Relaxed structures from a DFT study of the reaction O-H* + LaCp3 → O-La(C5H5)2* + CpH (first ligand exchange) on hydroxylated hexagonal La2O3(0001), with 10.0 OH per nm²

They can include metastable forms and reference structures, such as a clean host or a free molecule. Learned potentials proposed many of the starting structures, and made any amorphous part.

A slab (C10H21La37O60), relaxed in r2SCAN+rVV10 with the first 45 atoms held:
128
Lattice="11.7859 0 0 -5.893 10.2069 0 0 0 30" pbc="T T F"
O 1.963 1.134 6
O 5.891 1.134 6
O 9.82 1.134 6
O -0.001 4.536 6
O 3.927 4.536 6
O 7.856 4.536 6
O -1.966 7.938 6
O 1.963 7.938 6
O 5.891 7.938 6
La -0.001 2.267 6.603
La 3.928 2.267 6.603
La 7.856 2.267 6.603
La -1.965 5.67 6.603
La 1.963 5.67 6.603
La 5.892 5.67 6.603
La -3.93 9.072 6.603
La -0.001 9.072 6.603
La 3.928 9.072 6.603
O 3.926 0 8.106
O 7.855 0 8.106
O 11.784 0 8.106
O 1.962 3.402 8.106
O 5.891 3.402 8.106
O 9.82 3.402 8.106
O -0.002 6.805 8.106
O 3.926 6.805 8.106
O 7.855 6.805 8.106
La 1.96 1.131 9.585
La 5.888 1.131 9.585
La 9.817 1.131 9.585
La -0.005 4.533 9.585
La 3.924 4.533 9.585
La 7.853 4.533 9.585
La -1.969 7.936 9.585
La 1.96 7.936 9.585
La 5.888 7.936 9.585
O -0.004 2.265 10.241
O 3.924 2.265 10.241
O 7.853 2.265 10.241
O -1.968 5.668 10.241
O 1.96 5.668 10.241
O 5.889 5.668 10.241
O -3.933 9.07 10.241
O -0.004 9.07 10.241
O 3.924 9.07 10.241
O 5.882 1.03 12.005
O 1.898 1.179 12.022
O 9.881 1.191 12.043
O 5.88 7.949 11.958
O 3.989 4.558 12.1
O 7.788 4.581 12.082
O -0.006 4.562 12.221
O -1.919 7.869 12.172
O 1.939 7.891 12.151
La 3.923 2.203 12.669
La 7.839 2.217 12.688
La 5.884 5.793 12.733
La -3.99 9.112 12.718
La 0.009 9.061 12.672
La 3.983 9.125 12.746
La -0.002 2.248 12.802
La -2.051 5.6 12.774
La 2.046 5.618 12.753
O 5.848 2.718 14.247
O 5.964 10.005 14.177
O 2.561 3.15 14.326
O 9.148 3.272 14.339
O -4.053 7.225 14.309
O 4.092 7.233 14.276
O 3.585 0.087 14.42
O 8.123 0.257 14.393
H 5.91 3.612 14.674
O 0.009 8.651 15.036
O 1.762 5.743 15.125
O 5.899 5.154 15.217
O -1.681 5.858 15.207
O -0.069 2.497 15.354
La 1.9 1.357 15.715
La -2.161 8.063 15.727
La 5.904 0.745 15.792
La 9.716 1.445 15.804
La 5.87 7.786 15.756
La 3.726 4.54 15.858
La 8.082 4.671 15.896
La 2.13 7.946 15.87
La 0.039 4.794 16.4
O 4.195 2.222 16.737
O 4.23 9.385 16.664
O 7.482 2.381 16.768
O -4.181 9.462 16.911
O 3.994 6.569 17.2
O 7.836 6.717 17.245
O 1.886 3.505 17.399
O -1.916 3.657 17.439
O 0.522 6.91 17.472
O 1.425 9.745 17.473
H 4.041 9.347 17.615
O -1.376 9.598 17.596
H 4.082 2.16 17.69
H 7.593 2.236 17.717
H -4.187 8.917 17.705
H -2.26 9.889 17.847
H 7.935 0.023 18.049
H 3.883 6.757 18.137
H 7.916 6.665 18.203
H 2.055 3.428 18.341
H 9.672 3.449 18.357
H 10.247 1.205 18.967
La 0.134 8.367 19.044
H -2.13 5.766 19.138
C 9.481 0.624 19.472
H 4.551 8.827 19.656
H -3.278 8.145 19.761
C 3.697 9.47 19.837
C -1.821 6.452 19.916
C 8.277 1.126 20.016
H 7.934 2.154 19.979
C -2.406 7.703 20.226
C 2.564 9.133 20.607
C 7.644 0.082 20.718
H -0.097 5.381 20.826
C -0.737 6.253 20.797
H 2.418 8.199 21.14
H 6.755 0.178 21.332
C -1.686 8.27 21.301
C -0.653 7.375 21.651
H -1.906 9.21 21.787
H 0.059 7.513 22.453

A slab (C10H21La37O60), relaxed in r2SCAN+rVV10 with the first 45 atoms held:
128
Lattice="11.7859 0 0 -5.893 10.2069 0 0 0 30" pbc="T T F"
O 1.963 1.134 6
O 5.892 1.134 6
O 9.82 1.134 6
O -0.001 4.536 6
O 3.927 4.536 6
O 7.856 4.536 6
O -1.966 7.938 6
O 1.963 7.938 6
O 5.892 7.938 6
La -0.001 2.267 6.603
La 3.928 2.267 6.603
La 7.856 2.267 6.603
La -1.965 5.67 6.603
La 1.963 5.67 6.603
La 5.892 5.67 6.603
La -3.93 9.072 6.603
La -0.001 9.072 6.603
La 3.928 9.072 6.603
O 3.926 0 8.106
O 7.855 0 8.106
O 11.784 0 8.106
O 1.962 3.402 8.106
O 5.891 3.402 8.106
O 9.82 3.402 8.106
O -0.002 6.805 8.106
O 3.926 6.805 8.106
O 7.855 6.805 8.106
La 1.96 1.131 9.585
La 5.888 1.131 9.585
La 9.817 1.131 9.585
La -0.005 4.533 9.585
La 3.924 4.533 9.585
La 7.853 4.533 9.585
La -1.969 7.936 9.585
La 1.96 7.936 9.585
La 5.888 7.936 9.585
O -0.004 2.265 10.241
O 3.924 2.265 10.241
O 7.853 2.265 10.241
O -1.968 5.668 10.241
O 1.96 5.668 10.241
O 5.889 5.668 10.241
O -3.933 9.07 10.241
O -0.004 9.07 10.241
O 3.924 9.07 10.241
O 5.877 1.046 12.005
O 9.883 1.186 12.022
O 5.885 7.92 11.961
O 1.892 1.158 12.061
O 3.968 4.578 12.082
O 7.776 4.572 12.062
O -1.901 7.874 12.105
O 1.931 7.9 12.158
O 0.011 4.581 12.279
La 3.911 2.229 12.661
La 7.848 2.219 12.679
La -2.069 5.637 12.741
La 5.888 5.768 12.724
La -3.943 9.049 12.721
La -0.009 9.081 12.696
La 3.984 9.121 12.744
La -0.023 2.264 12.76
La 2.065 5.637 12.808
O 5.848 2.796 14.17
O 6.085 9.851 14.21
O 3.708 0.091 14.319
O 2.459 3.262 14.298
O 9.169 3.302 14.316
O -4.028 7.044 14.266
O 4.022 7.376 14.346
O 8.166 0.26 14.381
H 5.862 3.663 14.653
O -1.591 5.881 15.125
O 0.072 8.679 15.082
O 5.776 5.17 15.249
O -0.158 2.371 15.276
O 1.806 5.791 15.268
La 1.871 1.24 15.51
La 5.919 7.807 15.727
La 5.802 0.841 15.777
La 8.066 4.769 15.755
La 9.563 1.429 15.881
La 2.156 8.008 15.935
La 3.719 4.444 16
La -1.951 8.002 15.998
La 0.018 4.582 16.099
O 3.981 2.127 16.63
O 7.359 2.582 16.638
O -3.996 9.363 16.708
O 4.495 9.509 16.807
O 3.946 6.646 17.23
O 7.935 6.638 17.299
O 1.75 10.055 17.328
O -1.883 3.636 17.375
O 0.004 6.901 17.367
H 7.386 2.458 17.591
O 1.709 3.055 17.619
H -4.006 9.193 17.655
H 4.114 9.359 17.678
O -1.216 9.878 17.765
H 5.822 4.246 17.997
H 4.159 6.711 18.165
H -0.529 9.345 18.183
H 0.992 3.001 18.265
H 9.589 3.719 18.279
H 7.84 6.552 18.251
H 0.002 6.895 18.329
H 1.569 10.17 18.265
H 0.277 0.248 18.697
La 3.482 1.644 18.827
C 5.433 3.862 18.932
H 3.624 5.117 19.314
H -3.756 8.634 19.439
C 0.978 0.342 19.519
H 6.912 2.266 19.478
C 4.298 4.332 19.629
C 6.003 2.815 19.694
C -3.94 9.599 19.895
C 1.057 1.419 20.434
H 0.415 2.291 20.449
C 4.18 3.593 20.825
C 5.232 2.657 20.869
C -3.259 10.09 21.031
C 2.068 1.126 21.371
H 3.42 3.734 21.576
H -2.472 9.579 21.568
H 5.426 1.955 21.667
H 2.356 1.742 22.208

A slab (C10H21La37O60), relaxed in r2SCAN+rVV10 with the first 45 atoms held:
128
Lattice="11.7859 0 0 -5.893 10.2069 0 0 0 30" pbc="T T F"
O 1.963 1.134 6
O 5.892 1.134 6
O 9.82 1.134 6
O -0.001 4.536 6
O 3.927 4.536 6
O 7.856 4.536 6
O -1.966 7.938 6
O 1.963 7.938 6
O 5.892 7.938 6
La -0.001 2.267 6.603
La 3.928 2.267 6.603
La 7.856 2.267 6.603
La -1.965 5.67 6.603
La 1.963 5.67 6.603
La 5.892 5.67 6.603
La -3.93 9.072 6.603
La -0.001 9.072 6.603
La 3.928 9.072 6.603
O 3.926 0 8.106
O 7.855 0 8.106
O 11.784 0 8.106
O 1.962 3.402 8.106
O 5.891 3.402 8.106
O 9.82 3.402 8.106
O -0.002 6.805 8.106
O 3.926 6.805 8.106
O 7.855 6.805 8.106
La 1.96 1.131 9.585
La 5.888 1.131 9.585
La 9.817 1.131 9.585
La -0.005 4.533 9.585
La 3.924 4.533 9.585
La 7.853 4.533 9.585
La -1.969 7.936 9.585
La 1.96 7.936 9.585
La 5.888 7.936 9.585
O -0.004 2.265 10.241
O 3.924 2.265 10.241
O 7.853 2.265 10.241
O -1.968 5.668 10.241
O 1.96 5.668 10.241
O 5.889 5.668 10.241
O -3.933 9.07 10.241
O -0.004 9.07 10.241
O 3.924 9.07 10.241
O 5.886 7.938 11.943
O 5.883 1.028 12.006
O 1.905 1.164 12.017
O 9.887 1.205 12.035
O 4.005 4.55 12.084
O 7.795 4.572 12.084
O -1.926 7.885 12.178
O 1.906 7.89 12.157
O -0.023 4.571 12.256
La 3.918 2.216 12.667
La 7.846 2.213 12.68
La 5.887 5.789 12.725
La -4.008 9.107 12.71
La 0.004 9.072 12.715
La 3.969 9.124 12.722
La 0.023 2.255 12.79
La -2.062 5.622 12.767
La 2.058 5.608 12.758
O 5.886 2.711 14.215
O 2.43 3.233 14.209
O 5.863 9.929 14.198
O 9.198 3.277 14.337
O -4.072 7.223 14.291
O 4.062 7.253 14.268
O 3.556 0.067 14.423
O 8.211 0.15 14.368
H 5.911 3.61 14.636
O 1.708 5.821 15.106
O -0.038 8.645 15.126
O 5.892 5.141 15.181
O -1.703 5.89 15.246
O -0.048 2.433 15.34
La 9.732 1.378 15.728
La 5.836 7.815 15.723
La -2.233 8.089 15.739
La 2.008 1.385 15.759
La 2.138 8.002 15.81
La 5.727 0.841 15.935
La 3.729 4.483 15.853
La 8.061 4.659 15.877
La 0.028 4.63 16.156
O 4.031 2.244 16.556
O 7.509 2.353 16.749
O 4.179 9.442 16.877
O -4.23 9.461 16.877
O 3.995 6.586 17.156
O 7.718 6.703 17.201
O -1.895 3.62 17.391
O 1.837 3.761 17.465
O 1.311 9.721 17.508
H 7.659 2.339 17.7
H -4.231 8.97 17.704
O -1.366 9.517 17.691
O 0.93 6.778 17.757
H 4.143 9.136 17.789
H 2.105 10.076 17.917
H -2.197 9.875 18.021
H 1.503 6.069 18.081
H 3.896 6.659 18.109
H 2.33 3.328 18.168
H 7.757 6.651 18.161
H -1.952 3.604 18.351
H -2.037 6.048 18.431
La 0.205 8.451 19.303
C -1.837 6.474 19.404
H 9.084 0.462 19.509
H -3.242 8.209 19.536
H 3.814 8.066 19.801
C -2.461 7.604 19.978
H -0.24 5.133 20.186
C 2.695 9.961 20.164
C -0.885 5.989 20.331
C 3.022 8.597 20.316
C 7.563 0.064 21.082
H 7.118 1.038 21.234
C -1.885 7.824 21.248
C 2.213 8.067 21.345
C -0.923 6.816 21.467
H 2.245 7.053 21.718
C 1.383 9.102 21.821
H -2.161 8.604 21.944
H -0.319 6.701 22.354
H 0.665 9.023 22.623
